{"compound": "individual Mo adatom on Cu(110) at +1.5% (tensile) in-plane biaxial strain", "method": "PBEsol", "remark": "not checked against measurements; the adatom is metastable, as it's lower once it enters or rearranges the surface", "minimum activation energy for surface diffusion by hopping [eV]": 0.185, "surface migration energy by the hopping mechanism, second easiest direction [eV]": 1.635, "surface exchange barrier [eV]": 0.185}
{"compound": "Ge/Ru(0001) (single adatom)", "method": "RPBE", "remark": "the same calculation in r2SCAN+rVV10 missed its lab check on barriers", "minimum activation energy for surface diffusion by hopping [eV]": 0.201}
{"compound": "isolated Cu adatom on Mo(110) whose top layer contains Pd at a fraction of 1/4", "method": "r²SCAN+rVV10", "remark": "not checked against measurements; the added element's arrangement is assumed", "minimum activation energy for surface diffusion by hopping [eV]": 0.437, "surface exchange barrier [eV]": 0.729}
{"compound": "a single F adatom on W(110)", "method": "RPBE", "remark": "the same calculation in r2SCAN+rVV10 missed its lab check on barriers", "minimum activation energy for surface diffusion by hopping [eV]": 0.165, "surface migration energy by the hopping mechanism, second easiest direction [eV]": 0.165}